Calculated properties

Task: estimate the one-shot HSE06 on r2SCAN+rVV10 orbitals and geometries result for a freestanding ZrO2 thin film with (111) surfaces and 5 cation layers derived from the cubic P-43m structure (in-plane lattice relaxed, with areas as cut, bare, held to its symmetry) (remark: not checked against measurements; keeps its phase only while its symmetry is held; the k-mesh can miss a band edge).
Answer: electron affinity (E_vac − bulk E_C), higher-E_vac face 2.64 eV and E_ea relative to the bulk conduction-band edge (face with the lower vacuum energy) 2.54 eV

Task: estimate the one-shot HSE06 on r2SCAN+rVV10 orbitals and geometries result for a substrate-free Hf0.5Zr0.5O2 film 7 cation layers thick, cut parallel to the (201) plane of the antipolar Pbca crystal (indexed on a 10.0 × 5.2 × 5.1 Å cell, Hf and Zr in alternate planes, bare) (remark: not checked against measurements; the k-mesh can miss a band edge).
Answer: electron affinity (E_vac − bulk E_C), higher-E_vac face 1.50 eV and E_ea relative to the bulk conduction-band edge (face with the lower vacuum energy) 1.46 eV

Task: estimate the HSE06 on r2SCAN+rVV10 geometries result for a freestanding (010)-oriented monoclinic HfO2 (P21/c) thin film with a thickness of 6 cation layers (with 1 × (O replaced by 2 Cl) on each face per 26 Å² cell) (remark: not checked against measurements; the k-mesh can miss a band edge).
Answer: χ (bulk CBM, two-surface average) 3.67 eV

Task: estimate the one-shot HSE06 on r2SCAN+rVV10 orbitals and geometries result for a free-standing (101)-oriented anatase TiO2 film (I41/amd, 4 cation layers thick) (2×1 cell, with 2 × (O replaced by 2 F) on each face per 39 Å² cell) (remark: not checked against measurements; one-shot gaps come out too wide in this compound; the k-mesh can miss a band edge).
Answer: χ (bulk CBM, two-surface average) 6.18 eV